r2SCAN meta-GGA predicts that La2CuGa3Al4 (P-4m2) has a plasma energy ħω_p of 2.87 eV, a √⟨v_F²⟩ of 5.02 ×10⁵ m/s, a resistivity–mean free path product (ρλ) of 35.5 ×10⁻¹⁶ Ω m², a minimum unscreened plasma frequency of 2.01 eV, a ħω_p (max) of 3.22 eV and a resistivity–mean free path product along the best axis of 29.3 ×10⁻¹⁶ Ω m². r2SCAN meta-GGA gives tetragonal Fe3Pt intermetallic (I4/mmm) a plasma energy ħω_p of 6.19 eV, a √⟨v_F²⟩ of 6.16 ×10⁵ m/s, a resistivity–mean free path product (ρλ) of 9.64 ×10⁻¹⁶ Ω m², a minimum unscreened plasma frequency of 6.13 eV, a ħω_p (max) of 6.22 eV and a resistivity–mean free path product along the best axis of 9.54 ×10⁻¹⁶ Ω m². r2SCAN meta-GGA gives UCr5P3 (P21/m) a plasma energy ħω_p of 0.95 eV, a √⟨v_F²⟩ of 1.20 ×10⁵ m/s, a resistivity–mean free path product (ρλ) of 74.2 ×10⁻¹⁶ Ω m², a minimum unscreened plasma frequency of 0.72 eV, a ħω_p (max) of 1.25 eV and a resistivity–mean free path product along the best axis of 45.6 ×10⁻¹⁶ Ω m². r2SCAN meta-GGA predicts that Hf4TiRh3 (Pmmm) has a plasma energy ħω_p of 4.02 eV, a √⟨v_F²⟩ of 4.12 ×10⁵ m/s, a resistivity–mean free path product (ρλ) of 13.4 ×10⁻¹⁶ Ω m², a minimum unscreened plasma frequency of 3.26 eV, a ħω_p (max) of 4.97 eV and a resistivity–mean free path product along the best axis of 9.54 ×10⁻¹⁶ Ω m².